First-principles data

Q: What does DFT (PBEsol) give for Pb3HfZrO7 (I4mm)?
A: The me* is 0.44 m_e.

Task: estimate the PBE+U+D3(BJ)-ATM result for ZnSn3O4 (I4mm) (under uniaxial strain of -2% in the [001] direction).
Answer: me* 0.33 m_e

Q: What does DFT (PBEsol) give for Sc2AlBiO6 (R3)?
A: The me* is 0.88 m_e.

Q: What does rev-vdW-DF2 give for Ge2Si (I-4m2) (biaxial ε∥ = -1%, (110) plane) (remark: doubtful)?
A: The me* is 0.26 m_e.

Q: What does DFT (PBEsol) give for GeSi2O6 (C2) (+3% biaxial strain in (001), no Poisson relaxation)?
A: The me* is 0.54 m_e.

Task: estimate the DFT (PBE) result for RbTaO3 (Amm2).
Answer: me* 0.50 m_e

Q: What does GLLB-SC give for AlB3N4 (Pm) (under uniaxial strain of +2% in the [100] direction) (remark: doubtful)?
A: The me* is 0.60 m_e.

Task: estimate the DFT (PBEsol) result for Al3PAs2 (P3m1).
Answer: me* 0.32 m_e

Q: What does LDA (VWN) give for Ca2ZnN2 (I4/mmm) (biaxial ε∥ = +2.4%, (001) plane)?
A: The me* is 1.30 m_e.

Task: estimate the PBE+D3(BJ) result for MoSeTe (P-3m1).
Answer: me* 0.55 m_e

Q: What does DFT (PBEsol) give for HfSiO4 (P2)?
A: The me* is 0.59 m_e.

Q: What does PBE+D3 give for Al5C3N (P63/mmc) (under uniaxial strain of +1% in the [0001] direction)?
A: The me* is 0.35 m_e.